The reaction Ru(tmm)(CO)3 → C7H5O3Ru* + H* (by C-H scission, and then H2O leaves to the gas, taking the surface's OH with it; Ru(tmm)(CO)3 = tricarbonyl(trimethylenemethane)ruthenium) on wurtzite CoO(0001) with 5.7 bridging OH per nm² (a model of cobalt's native oxide) (1.40 nm² cell) was studied in optB88-vdW//r2SCAN+rVV10 (remark: not checked against measurements; this method nearly closes the oxide's gap), where its adsorbed-product state energy with respect to the isolated reactants (with annealing of the surface) equals -0.30 eV, its ΔE_rxn (separated reactants → separated products, surface annealed) equals 0.85 eV and its desorption energy of the gaseous by-product equals 1.15 eV.